DFT results

transition state of the gas-phase reaction Ru(C2H5)Cp(CO)2 + SiF(OH)(OSiH3)2 → Ru(OSiF(OSiH3)2)Cp(CO)2 + C2H6, singlet path, step 1 of 2; second reactant: a molecular model of a silanol beside a fluoride; surface modeled: silica by ωB97X-D3(BJ) => modulus of the imaginary frequency ω‡ 901 1/cm, Ru–H bond length (additional bond between the reactants) 1.96 Å, Ru-H Mayer bond order (extra bond between the reactants) 0.16, net Hirshfeld charge on the first reactant moiety 0.53 e
a-HfO2 with an areal OH density of 6.7 nm⁻², one impact of a neutral 25 eV Ar atom, normally incident, aimed 1.81 Å from H at depth 0.8 Å and 1.95 Å from O at depth 1.2 Å, substrate temperature 0 K, depths relative to the highest substrate atom, negative above it by r2SCAN molecular dynamics (remark: the total energy wasn't well conserved; one trajectory, not a mean; a learned potential made the glass) => ΔPE at 176.4 fs 6.66 eV, ΔPE at 216.9 fs 6.96 eV
Si-terminated ZrSi2(021) with subsurface interstitial N, axes c < a < b, the most weakly bound atom of an adsorbed layer of 4.9 N atoms/nm² (3 per cell), with the others left on the surface, most stable site 2.58 to 5.16 Å deep by BEEF-vdW on rescaled rev-vdW-DF2 geometries (remark: the same calculation in rev-vdW-DF2 missed its lab check on pure metals) => energy relative to adsorbed N 2.08 eV
Mg4 adsorbed on clean wurtzite ZnO(10-10), most stable structure located, not reacted with the substrate by r2SCAN+rVV10 (remark: this method missed its lab check; a larger cell may hold a lower, longer shape; rests on an intact structure that is metastable against reacting with the surface; the flat form isn't level) => detachment energy of one atom to an isolated adatom -0.23 eV